With r2SCAN, we obtain for WC (P63mc) a mean density of states in a window of roughly ±0.2 eV centred on EF of 0.233 states/eV per atom and an average band velocity magnitude at EF of 3.547 10⁵ m/s.

With PW91, we obtain for MnVO2S2 (Pm, #6) (at 8 GPa) a mean density of states in a window of roughly ±0.2 eV centred on EF of 0.435 states/eV per atom, a spin polarisation of the electronic states near the Fermi level of 44.60 % and a maximum site-projected spin moment of 3.030 μB.